Task: estimate the r2SCAN+rVV10 result for hexagonal CuCrS₂ [#186].
Answer: heat of formation -0.77 eV per atom

Task: estimate the r2SCAN+rVV10 result for TlInGaI3 [P21/m].
Answer: heat of formation -0.52 eV per atom